AlGaP$_{2}$ in P-4m2 by DFT (PBEsol) (remark: doubtful) → electron band mass 0.39 m_e
HgMgS$_{2}$ in P-4m2, uniaxially strained by -1% along [001] by RPBE+SOC → electron band mass 0.17 m_e
CuPt-type GaInP$_{2}$ by DFT (PBEsol) → electron band mass 0.08 m_e; vs measured: GaInP2 (partially ordered, R3m): electron mass = 0.08 m_e (film, from linear shift of interface free-electron to acceptor line in GaAs/GaInP2 heterostructure, magneto-photoluminescence)
SiS$_{2}$ (silicon disulfide) in P4$_{1}$2$_{1}$2 by DFT (r2SCAN) → electron band mass 0.62 m_e
wurtzite aluminum nitride in P6$_{3}$mc, (0001)-plane biaxial strain: +2% by DFT (PBEsol) → electron band mass 0.29 m_e
matlockite-type SrFCl in P4/nmm by DFT (PBEsol) → electron band mass 0.54 m_e
hexagonal sodium antimonide in P6$_{3}$/mmc by DFT (PBE) → electron band mass 0.07 m_e
MgO in Fm-3m by rev-vdW-DF2 → electron band mass 0.34 m_e
AlB$_{2}$N$_{2}$P in P3m1 by DFT (r2SCAN) → electron band mass 0.40 m_e
AlBN$_{2}$ in P-4m2 by DFT (PBEsol) → electron band mass 0.43 m_e
NaNCO in R3m by vdW-DF-C09 → electron band mass 0.61 m_e
Au$_{2}$S (aurous sulfide) in Pn-3m, external pressure of 2 GPa by DFT (PBE) → electron band mass 0.47 m_e